Simulation summary

otherwise H-passivated Si(110) surface, reaction SiF4(g) → SiF3* + F* (dissociative adsorption) at two bonded surface atoms (bare Si and bare Si), in-plane supercell area of 1.25 nm²; r2SCAN+rVV10; change in the cell's outward dipole (at the transition state, from the surface before the step) -0.29 e Å; Hirshfeld charge of the reacting F atom (at the transition state) -0.10 e; change in the cell's outward dipole (with the products adsorbed, from the surface before the step) -0.30 e Å